DFT-PBEsol predicts that BaSr3In2Ga2O10 in P1, no. 1 has a ΔH_mix relative to Ba2InGaO5 (Ima2) and Sr2InGaO5 (Ima2) of 2.144 meV per atom.

B3LYP predicts that BaSrInGaO5 in Cm (remark: doubtful: it includes the strain energy of another functional's geometry) has a ΔH_mix relative to Ba2InGaO5 (Ima2) and Sr2InGaO5 (Ima2) of 10.12 meV per atom.

rMS-RPBEl predicts that Ba3SrIn2Ga2O10 in P1, no. 1 (remark: doubtful: it includes the strain energy of another functional's geometry) has a ΔH_mix relative to Ba2InGaO5 (Ima2) and Sr2InGaO5 (Ima2) of 2.262 meV per atom.